Relaxed structures from a DFT study of AsH3 adsorbed on bare InP(110)

They can include metastable forms and reference structures, such as a clean host or a free molecule. Learned potentials proposed many of the starting structures, and made any amorphous part.

A slab (AsH3In30P30), relaxed in r2SCAN+rVV10 with the first 24 atoms held:
64
Lattice="12.4857 0 0 0 11.7716 0 0 0 26" pbc="T T F"
P 2.082 1.655 5
P 6.243 1.657 5.001
P 10.404 1.655 5
P 2.081 7.543 5.002
P 6.243 7.545 5.001
P 10.405 7.543 5.002
In 0 0.414 5.651
In 4.163 0.413 5.651
In 8.323 0.413 5.651
In 0 6.3 5.651
In 4.162 6.301 5.651
In 8.323 6.301 5.651
In 2.083 2.927 7.23
In 6.243 2.928 7.231
In 10.403 2.927 7.23
In 2.08 8.813 7.234
In 6.243 8.815 7.232
In 10.406 8.813 7.234
P 0 4.403 7.308
P 4.162 4.407 7.311
P 8.323 4.407 7.311
P 0 10.293 7.313
P 4.161 10.292 7.313
P 8.325 10.292 7.313
In -0.001 0.012 9.392
In 4.16 0.017 9.391
In 8.322 0.011 9.392
P 2.079 1.511 9.39
P 6.243 1.51 9.389
P 10.402 1.51 9.391
In 0.001 5.89 9.388
In 4.161 5.892 9.39
In 8.328 5.896 9.389
P 2.08 7.39 9.39
P 6.244 7.389 9.386
P 10.408 7.394 9.392
In 10.404 2.936 11.545
P 0.01 4.396 11.464
P 4.161 4.394 11.465
P 8.318 4.41 11.467
In 2.089 8.823 11.536
In 6.23 8.823 11.528
In 10.403 8.821 11.543
P 0.001 10.295 11.474
P 4.161 10.304 11.454
P 8.32 10.294 11.475
In 2.089 2.901 11.567
In 6.241 2.914 11.555
In 0.009 0.421 13.134
In 8.326 0.427 13.129
In 4.152 6.29 13.112
In 8.322 6.306 13.12
In 12.467 6.292 13.114
In 4.179 0.293 13.274
P 2.094 1.64 13.789
P 6.25 1.662 13.777
P 10.411 1.662 13.775
P 2.069 7.529 13.764
P 6.229 7.542 13.763
P 10.4 7.548 13.779
As 4.374 10.411 15.608
H 3.77 9.047 15.782
H 5.733 10.129 16.18
H 3.784 11.055 16.836

A slab (AsH3In30P30), relaxed in r2SCAN+rVV10 with the first 24 atoms held:
64
Lattice="12.4857 0 0 0 11.7716 0 0 0 26" pbc="T T F"
P 2.082 1.655 5
P 6.243 1.657 5.001
P 10.404 1.655 5
P 2.081 7.543 5.002
P 6.243 7.545 5.001
P 10.405 7.543 5.002
In 0 0.414 5.651
In 4.163 0.413 5.651
In 8.323 0.413 5.651
In 0 6.3 5.651
In 4.162 6.301 5.651
In 8.323 6.301 5.651
In 2.083 2.927 7.23
In 6.243 2.928 7.231
In 10.403 2.927 7.23
In 2.08 8.813 7.234
In 6.243 8.815 7.232
In 10.406 8.813 7.234
P 0 4.403 7.308
P 4.162 4.407 7.311
P 8.323 4.407 7.311
P 0 10.293 7.313
P 4.161 10.292 7.313
P 8.325 10.292 7.313
In 0.003 0.013 9.389
In 4.163 0.009 9.39
In 8.323 0.008 9.39
P 2.084 1.511 9.391
P 6.243 1.507 9.389
P 10.405 1.505 9.386
In 4.161 5.896 9.392
In 8.32 5.903 9.39
In 12.483 5.893 9.389
P 2.078 7.392 9.392
P 6.239 7.396 9.39
P 10.405 7.394 9.39
In 2.079 2.936 11.543
In 6.251 2.938 11.537
In 10.392 2.939 11.528
P 4.163 4.409 11.476
P 8.322 4.42 11.454
P 12.482 4.41 11.475
In 2.079 8.821 11.544
P 4.171 10.281 11.462
P 8.323 10.28 11.464
P 12.48 10.296 11.466
In 6.252 8.787 11.566
In 10.404 8.8 11.555
In 4.142 0.404 13.112
In 8.314 0.404 13.112
In 12.482 0.42 13.12
In 0.003 6.315 13.129
In 4.171 6.309 13.134
In 8.34 6.182 13.273
P 6.229 1.64 13.763
P 2.075 1.661 13.778
P 10.39 1.658 13.763
P 6.256 7.529 13.789
P 10.412 7.55 13.777
P 2.087 7.55 13.776
As 8.523 4.532 15.608
H 7.931 3.163 15.78
H 9.88 4.262 16.19
H 7.917 5.172 16.831

A slab (AsH3In30P30), relaxed in r2SCAN+rVV10 with the first 24 atoms held:
64
Lattice="12.4857 0 0 0 11.7716 0 0 0 26" pbc="T T F"
P 2.082 1.655 5
P 6.243 1.657 5.001
P 10.404 1.655 5
P 2.081 7.543 5.002
P 6.243 7.545 5.001
P 10.405 7.543 5.002
In 0 0.414 5.651
In 4.163 0.413 5.651
In 8.323 0.413 5.651
In 0 6.3 5.651
In 4.162 6.301 5.651
In 8.323 6.301 5.651
In 2.083 2.927 7.23
In 6.243 2.928 7.231
In 10.403 2.927 7.23
In 2.08 8.813 7.234
In 6.243 8.815 7.232
In 10.406 8.813 7.234
P 0 4.403 7.308
P 4.162 4.407 7.311
P 8.323 4.407 7.311
P 0 10.293 7.313
P 4.161 10.292 7.313
P 8.325 10.292 7.313
In 0 0.011 9.392
In 4.162 0.015 9.389
In 8.321 0.01 9.392
P 2.08 1.509 9.389
P 6.243 1.511 9.389
P 10.403 1.506 9.388
In 0.001 5.891 9.388
In 4.162 5.894 9.391
In 8.325 5.898 9.389
P 2.08 7.392 9.39
P 6.243 7.394 9.391
P 10.408 7.394 9.391
In 6.242 2.924 11.549
In 10.405 2.929 11.542
P 0.005 4.397 11.464
P 4.16 4.401 11.469
P 8.323 4.406 11.464
In 2.085 8.816 11.543
In 6.234 8.818 11.545
In 10.403 8.816 11.546
P 0 10.291 11.471
P 4.16 10.302 11.46
P 8.32 10.292 11.474
In 2.087 2.912 11.557
In 0.004 0.416 13.13
In 8.325 0.422 13.127
In 4.154 6.293 13.127
In 8.327 6.296 13.124
In 12.474 6.291 13.118
In 4.175 0.361 13.21
P 2.085 1.647 13.786
P 6.25 1.667 13.777
P 10.408 1.659 13.775
P 2.069 7.531 13.772
P 6.24 7.532 13.772
P 10.402 7.542 13.779
H 3.992 9.961 14.526
H 5.77 10.692 15.583
As 4.463 10.028 15.976
H 3.791 11.381 16.193
